crystal; symmetry; system; method; remark; result
IGZO; No. 10; aluminum–vacancy defect pair (Al_Ga–V_Ga), with its cations ordered, net spin 1 μB at charge 0 and 0 μB at charge -1; HISS; "one charge is never the lowest (negative U); such values missed their lab check"; luminescence band width at 0 K for capture of a hole by the defect with charge -1 0.53 eV
3C-silicon carbide; No. 216; tungsten on the silicon site (W_Si), net spin 0 μB at charge +2 and 1 μB at charge +1; DFT (r2SCAN); such values missed their lab check; "spectral width of the emission at T = 0 K (e⁻ capture, initial q = +2) 0.38 eV; luminescence band width at 0 K for capture of a hole by the defect with charge +1 0.38 eV"
gallium arsenide; -; gallium-on-arsenic antisite defect (Ga_As), net spin 3 μB at charge +1 and 2 μB at charge 0; HISS; "the spin is unsure; such values missed their lab check"; spectral width of the emission at T = 0 K (e⁻ capture, initial q = +1) 0.19 eV
2H-tungsten diselenide; -; nitrogen on the selenium site (N_Se), net spin 1 μB at charge 0 and 0 μB at charge -1; DFT (r2SCAN); such values missed their lab check; "spectral width of the emission at T = 0 K (e⁻ capture, initial q = 0) 0.05 eV; luminescence band width at 0 K for capture of a hole by the defect with charge -1 0.05 eV"